{"compound": "TiNi6Ge6 (10-11) surface", "space_group": "P6/mmm, No. 191", "system": "thickness t = 3.8 Å", "method": "MACE-MPA-0 (machine-learned potential)", "surface energy [J/m²]": 1.2}
{"compound": "Au5Zn2 (001) surface", "space_group": "C2/c, No. 15", "system": "thickness t = 11.0 Å", "method": "HSE06 hybrid DFT", "remark": "doubtful: it includes the strain energy of another functional's geometry", "surface energy [J/m²]": 0.9}
{"compound": "Fe3Ir (0001) surface", "space_group": "R-3m, No. 166", "system": "thickness t = 3.4 Å", "method": "GGA-PBEsol", "surface energy [J/m²]": 2.7}
{"compound": "Sr2ScO3Cl (100) surface", "space_group": "P4/nmm, No. 129", "system": "thickness t = 4.1 Å", "method": "MACE-MPA-0 (machine-learned potential)", "surface energy [J/m²]": 0.6}
{"compound": "powellite (calcium molybdate)", "system": "(001) surface plane, thickness t = 11.3 Å", "method": "GGA-PBEsol", "surface energy [J/m²]": 0.5}
{"compound": "Cs3Cl2Br", "space_group": "P-3m1", "system": "(10-10) surface, 12.8 Å film", "method": "HISS", "remark": "doubtful: it includes the strain energy of another functional's geometry", "surface energy [J/m²]": 0.3}
{"compound": "ZrIrCuAl (110) surface", "space_group": "F-43m, No. 216", "system": "thickness t = 4.4 Å", "method": "r2SCAN meta-GGA", "surface energy [J/m²]": 1.7}
{"compound": "HgGeSe (110) surface", "space_group": "Pmn2_1, No. 31", "system": "thickness t = 13.3 Å", "method": "GGA-PBEsol", "surface energy [J/m²]": 0.3}
{"compound": "KCaBr3", "space_group": "R-3", "system": "(10-11) surface, 12.5 Å film", "method": "HSE06 hybrid DFT", "surface energy [J/m²]": 0.2}
{"compound": "Fe3Sn", "space_group": "Pm-3m", "system": "(111) surface, 4.3 Å film", "method": "r2SCAN meta-GGA", "surface energy [J/m²]": 1.3}
{"compound": "TiNi4Al5", "space_group": "P4/mmm", "system": "(110) surface, 6.0 Å film", "method": "HSE12s", "remark": "doubtful: it includes the strain energy of another functional's geometry", "surface energy [J/m²]": 1.9}
{"compound": "Ba8La", "space_group": "I4/mmm", "system": "(100) surface, 19.0 Å film", "method": "GGA-PBEsol", "surface energy [J/m²]": 0.4}
{"compound": "Li5CuO4 (100) surface", "space_group": "C2/m, No. 12", "system": "thickness t = 4.5 Å", "method": "r2SCAN meta-GGA", "surface energy [J/m²]": 1.7}
{"compound": "CsH2N (010) surface", "space_group": "P2_1/m, No. 11", "system": "thickness t = 10.4 Å", "method": "GGA-PBEsol", "surface energy [J/m²]": 0.1}
{"compound": "Hf6C3N2O (100) surface", "space_group": "C2/m, No. 12", "system": "thickness t = 20.5 Å", "method": "SevenNet-0 (machine-learned potential)", "surface energy [J/m²]": 1.6}
{"compound": "GdAg2 (101) surface", "space_group": "I4/mmm, No. 139", "system": "thickness t = 13.7 Å", "method": "MACE-MPA-0 (machine-learned potential)", "surface energy [J/m²]": 1.0}
{"compound": "Nb4VGe3", "space_group": "I4/mcm", "system": "(101) surface, 11.2 Å film", "method": "HSE06 hybrid DFT", "remark": "doubtful: it includes the strain energy of another functional's geometry", "surface energy [J/m²]": 2.1}
{"compound": "Ir4CuGa3 (100) surface", "space_group": "I4/mmm, No. 139", "system": "thickness t = 8.5 Å", "method": "r2SCAN meta-GGA", "surface energy [J/m²]": 1.9}
{"compound": "copper diselenide (CuSe2)", "space_group": "P6_3/mmc, No. 194", "system": "(11-20) surface plane, thickness t = 9.5 Å", "method": "MACE-MPA-0 (machine-learned potential)", "surface energy [J/m²]": 0.3}
{"compound": "La2PdIn2 (010) surface", "space_group": "C2/m, No. 12", "system": "thickness t = 4.0 Å", "method": "rev-vdW-DF2", "surface energy [J/m²]": 1.0}
{"compound": "Ag9Cu (101) surface", "space_group": "P4/mmm, No. 123", "system": "thickness t = 11.3 Å", "method": "DFT-LDA", "remark": "doubtful: it includes the strain energy of another functional's geometry", "surface energy [J/m²]": 1.4}
{"compound": "Zr3Rh2PdAl3 (10-10) surface", "space_group": "P-62m, No. 189", "system": "thickness t = 18.5 Å", "method": "r2SCAN meta-GGA", "surface energy [J/m²]": 2.2}
{"compound": "Mg4Rh2Ag3", "space_group": "P-3m1", "system": "(10-10) surface, 7.7 Å film", "method": "mBEEF", "surface energy [J/m²]": 1.4}
{"compound": "YCo2Ge2 (100) surface", "space_group": "P4/nmm, No. 129", "system": "thickness t = 6.0 Å", "method": "r2SCAN+rVV10", "surface energy [J/m²]": 1.8}
{"compound": "NiAl2 (100) surface", "space_group": "C2/m, No. 12", "system": "thickness t = 12.8 Å", "method": "GGA-PBEsol", "surface energy [J/m²]": 1.2}
{"compound": "Sr2Au2Sb (100) surface", "space_group": "Immm, No. 71", "system": "thickness t = 11.4 Å", "method": "r2SCAN meta-GGA", "surface energy [J/m²]": 0.7}
{"compound": "VW2CN2", "space_group": "P-6m2", "system": "(11-20) surface, 8.5 Å film", "method": "r2SCAN+SOC", "surface energy [J/m²]": 3.3}
{"compound": "Co5NiGa6 (010) surface", "space_group": "Cmmm, No. 65", "system": "thickness t = 12.0 Å", "method": "r2SCAN meta-GGA", "remark": "doubtful: it includes the strain energy of another functional's geometry", "surface energy [J/m²]": 1.6}
{"compound": "TiW4", "space_group": "I4/m", "system": "(110) surface, 14.9 Å film", "method": "r2SCAN meta-GGA", "surface energy [J/m²]": 4.0}
{"compound": "La2ZnIn (110) surface", "space_group": "P4/mmm, No. 123", "system": "thickness t = 13.3 Å", "method": "HSE12", "remark": "doubtful: it includes the strain energy of another functional's geometry", "surface energy [J/m²]": 0.9}
{"compound": "Zr2MoGe2 (100) surface", "space_group": "P4/mbm, No. 127", "system": "thickness t = 13.6 Å", "method": "vdW-DF3-opt2", "remark": "doubtful: it includes the strain energy of another functional's geometry", "surface energy [J/m²]": 2.5}
{"compound": "quartz (silicon dioxide)", "space_group": "P3_221, No. 154", "system": "(0001) surface plane, thickness t = 5.5 Å", "method": "MACE-MPA-0 (machine-learned potential)", "surface energy [J/m²]": 2.2, "observed": "SiO2 (quartz, P3121): mean surface energy 0.78 J/m² (powder)"}